Within transition-state theory on rev-vdW-DF2//r²SCAN+rVV10, the reaction SiH3Cl → SiH3* + Cl* (opening one of the surface's Si-O bonds) on dried amorphous SiO2, with strained, exposed Si and 1.4 free OH per nm² (1.45 nm² cell, gas at 10 Pa) (remark: this method missed its lab check on sticking probabilities; an unconfirmed saddle; one patch of a glass that a learned potential made; the product can fall back, so it assumes a further step that takes 1 s; the slab has a lower form; with estimated vibrations) is found to have a log10 of the net rate per site in s⁻¹ at 150 °C, for this reaction in the absence of competing ones of 0.6, a log10 of the net rate per site in s⁻¹ at 250 °C, for this reaction in the absence of competing ones of -1.6, a log10 of the net rate per site in s⁻¹ at 350 °C, for this reaction in the absence of competing ones of -3.4 and a log10 of the net rate per site in s⁻¹ at 450 °C, for this reaction in the absence of competing ones of -4.7.

The reaction Hf(NEtMe)4 → C12H31HfN4* + H* (by C-H scission; Hf(NEtMe)4 = tetrakis(ethylmethylamido)hafnium) at a full inhibitor layer of 3-hexyne (bound by hexyne → C6H9* + ½ H2; 3.2 per nm²), less one molecule per cell, on bare Ru(0001) slab (1.57 nm² cell, gas at 10 Pa) was studied in transition-state theory on optB88-vdW//r²SCAN+rVV10 (remark: not checked against measurements; a product has no bond to the surface, and might desorb; an unconfirmed saddle; assumes that the H is carried off; with estimated vibrations), where its log10 of the net rate per site in s⁻¹ at 150 °C, for this reaction in the absence of competing ones equals -6.3, its log10 of the net rate per site in s⁻¹ at 250 °C, for this reaction in the absence of competing ones equals -6.5 and its log10 of the net rate per site in s⁻¹ at 350 °C, for this reaction in the absence of competing ones equals -6.5.

Within transition-state theory on rev-vdW-DF2//r²SCAN+rVV10, the reaction Hf(OiPr)4 → C12H27HfO4* + H* (by C-H scission, with the H going to the surface's N; Hf(OiPr)4 = tetraisopropoxohafnium) on bare TiN(100) (1.78 nm² cell, gas at 10 Pa) (remark: this method missed its lab check on sticking probabilities; the product can fall back, so it assumes a further step that takes 1 s) is found to have a log10 of the net rate per site in s⁻¹ at 150 °C, for this reaction in the absence of competing ones of -13.4, a log10 of the net rate per site in s⁻¹ at 250 °C, for this reaction in the absence of competing ones of -10.9, a log10 of the net rate per site in s⁻¹ at 350 °C, for this reaction in the absence of competing ones of -9.3 and a log10 of the net rate per site in s⁻¹ at 450 °C, for this reaction in the absence of competing ones of -8.0.

The reaction GeH4 → GeH3* + H* on bare Si0.5Ge0.5(100) in the p(2×2) buckled-dimer reconstruction (1.22 nm² cell, gas at 10 Pa) was studied in transition-state theory on optB88-vdW//r²SCAN+rVV10 (remark: r2SCAN+rVV10 missed its lab check on sticking probabilities; a by-product's leaving isn't counted; a lower path may exist; one random arrangement of the alloy; the product can fall back, so it assumes a further step that takes 1 s), where its log10 of the net rate per site in s⁻¹ at 150 °C, for this reaction in the absence of competing ones equals 1.9, its log10 of the net rate per site in s⁻¹ at 250 °C, for this reaction in the absence of competing ones equals 1.9, its log10 of the net rate per site in s⁻¹ at 350 °C, for this reaction in the absence of competing ones equals 1.3 and its log10 of the net rate per site in s⁻¹ at 450 °C, for this reaction in the absence of competing ones equals -0.2.

The reaction Hf(NMe2)4 → C8H23HfN4* + H* (by C-H scission; Hf(NMe2)4 = tetrakis(dimethylamido)hafnium) at a full inhibitor layer of HCOOH (bound by HCOOH → CHO2* + ½ H2; 7.4 per nm²) on bare W(110) slab (1.48 nm² cell, gas at 10 Pa) was studied in transition-state theory on r²SCAN+rVV10 (remark: not checked against measurements; assumes that the H is carried off; the inhibitors move aside, over an unknown barrier; with estimated vibrations), where its log10 of the net rate per site in s⁻¹ at 150 °C, for this reaction in the absence of competing ones equals -5.9, its log10 of the net rate per site in s⁻¹ at 250 °C, for this reaction in the absence of competing ones equals -6.1 and its log10 of the net rate per site in s⁻¹ at 350 °C, for this reaction in the absence of competing ones equals -6.2.

The reaction O-H* + Ru(EtCp)2 → O-Ru(EtCp)* + EtCpH (Ru(EtCp)2 = bis(ethylcyclopentadienyl)ruthenium) at a full inhibitor layer of butanethiol (bound by BuSH + OH* → C4H9S* + H2O; 3.0 per nm²) on hydroxylated m-ZrO2(-111) with 4.5 bridging OH/nm² (1.33 nm² cell, gas at 10 Pa) was studied in transition-state theory on rev-vdW-DF2//r²SCAN+rVV10 (remark: not checked against measurements; from a constrained structure, not a true saddle; other bonds change too; with estimated vibrations), where its log10 of the net rate per site in s⁻¹ at 150 °C, for this reaction in the absence of competing ones equals -36.1, its log10 of the net rate per site in s⁻¹ at 250 °C, for this reaction in the absence of competing ones equals -29.6 and its log10 of the net rate per site in s⁻¹ at 350 °C, for this reaction in the absence of competing ones equals -25.1.

Within transition-state theory on rev-vdW-DF2//r²SCAN+rVV10, the reaction C3H9OSi* + H2O → C3H10OSi + OH* at a full inhibitor layer of (diethylamino)trimethylsilane (bound by SiMe3(NEt2) + H* → SiC3H9* + C4H11N; 2.5 per nm²) on a-HfO2 (6.7 OH/nm²) (1.19 nm² cell, gas at 10 Pa) (remark: r2SCAN+rVV10 missed its lab check on layers' densities and losses; one patch of a glass that a learned potential made; the loss may only thin the layer) is found to have a log10 of the net rate per site in s⁻¹ at 150 °C, for this reaction in the absence of competing ones of -0.6, a log10 of the net rate per site in s⁻¹ at 250 °C, for this reaction in the absence of competing ones of -0.4, a log10 of the net rate per site in s⁻¹ at 350 °C, for this reaction in the absence of competing ones of -0.2 and a log10 of the net rate per site in s⁻¹ at 450 °C, for this reaction in the absence of competing ones of -0.1.

Within transition-state theory on optB88-vdW//r²SCAN+rVV10, the reaction EtSH → C2H5S* + H* (EtSH = ethanethiol) on bare Mo(110) slab (1.12 nm² cell, gas at 10 Pa) (remark: r2SCAN+rVV10 missed its lab check on sticking probabilities; an upper limit; no saddle was found) is found to have a log10 of the net rate per site in s⁻¹ at 150 °C, for this reaction in the absence of competing ones of 4.5, a log10 of the net rate per site in s⁻¹ at 250 °C, for this reaction in the absence of competing ones of 4.5, a log10 of the net rate per site in s⁻¹ at 350 °C, for this reaction in the absence of competing ones of 4.4 and a log10 of the net rate per site in s⁻¹ at 450 °C, for this reaction in the absence of competing ones of 4.4.

The reaction Ru(EtCp)2 → Ru(EtCp)* + EtCp* (Ru(EtCp)2 = bis(ethylcyclopentadienyl)ruthenium) on a-InGaZnO4 (6.9 OH/nm²) (1.16 nm² cell, gas at 10 Pa) was studied in transition-state theory on optB88-vdW//r²SCAN+rVV10 (remark: r2SCAN+rVV10 missed its lab check on sticking probabilities; crowded by its periodic images; one patch of a glass that a learned potential made; the product can fall back, so it assumes a further step that takes 1 s; the saddle covers only part of the step; the slab has a lower form; with estimated vibrations), where its log10 of the net rate per site in s⁻¹ at 150 °C, for this reaction in the absence of competing ones equals -21.0, its log10 of the net rate per site in s⁻¹ at 250 °C, for this reaction in the absence of competing ones equals -18.5, its log10 of the net rate per site in s⁻¹ at 350 °C, for this reaction in the absence of competing ones equals -17.8 and its log10 of the net rate per site in s⁻¹ at 450 °C, for this reaction in the absence of competing ones equals -17.4.

The reaction N-H* + HfCp(NMe2)3 → N-Hf(C5H5)(NMe2)2* + HNMe2 (HfCp(NMe2)3 = (cyclopentadienyl)tris(dimethylamido)hafnium) at a full inhibitor layer of acetylacetone (enol) (bound by Hacac + NH2* → C5H7O2* + NH3; 3.4 per nm²), less one molecule per cell, on amorphous Si3N4 with 4.3 NH2 and 4.3 NH per 100 Å² of surface (1.16 nm² cell, gas at 10 Pa) was studied in transition-state theory on optB88-vdW//r²SCAN+rVV10 (remark: not checked against measurements; from a constrained structure, not a true saddle; its edge-sharing tetrahedra may be unusually reactive; one patch of a glass that a learned potential made; the slab has a lower form; with estimated vibrations), where its log10 of the net rate per site in s⁻¹ at 150 °C, for this reaction in the absence of competing ones equals -17.5, its log10 of the net rate per site in s⁻¹ at 250 °C, for this reaction in the absence of competing ones equals -14.9 and its log10 of the net rate per site in s⁻¹ at 350 °C, for this reaction in the absence of competing ones equals -13.2.

The reaction nPrCOOH → C4H7O2* + H* (by O-H scission; nPrCOOH = butanoic acid) on a-Al2O3 (7.2 OH/nm²) (1.11 nm² cell, gas at 10 Pa) was studied in transition-state theory on optB88-vdW//r²SCAN+rVV10 (remark: r2SCAN+rVV10 missed its lab check on sticking probabilities; one patch of a glass that a learned potential made; the product can fall back, so it assumes a further step that takes 1 s; the slab has a lower form; with estimated vibrations), where its log10 of the net rate per site in s⁻¹ at 150 °C, for this reaction in the absence of competing ones equals -0.9, its log10 of the net rate per site in s⁻¹ at 250 °C, for this reaction in the absence of competing ones equals -1.0, its log10 of the net rate per site in s⁻¹ at 350 °C, for this reaction in the absence of competing ones equals -3.0 and its log10 of the net rate per site in s⁻¹ at 450 °C, for this reaction in the absence of competing ones equals -4.6.

The reaction [C4H9S]* + HfCpCl3 → Cl* + [C4H9S]Hf(C5H5)Cl2 (HfCpCl3 = trichloro(cyclopentadienyl)hafnium) at a full inhibitor layer of butanethiol (bound by BuSH → C4H9S* + ½ H2; 6.1 per nm²), less one molecule per cell, on bare Cu(111) slab (1.48 nm² cell, gas at 10 Pa) was studied in transition-state theory on optB88-vdW//r²SCAN+rVV10 (remark: not checked against measurements; from a constrained structure, not a true saddle; the top may be a constrained point on the way into the layer; with estimated vibrations), where its log10 of the net rate per site in s⁻¹ at 150 °C, for this reaction in the absence of competing ones equals -17.5, its log10 of the net rate per site in s⁻¹ at 250 °C, for this reaction in the absence of competing ones equals -14.4 and its log10 of the net rate per site in s⁻¹ at 350 °C, for this reaction in the absence of competing ones equals -12.3.